Q: What does strained cells' levels (r²SCAN, without spin-orbit coupling) give for antiperovskite Sr3SbN (temperature: 600, bands: hse06, carriers: holes, doping: 19)?
A: The holes' deformation potential is 2.8 eV.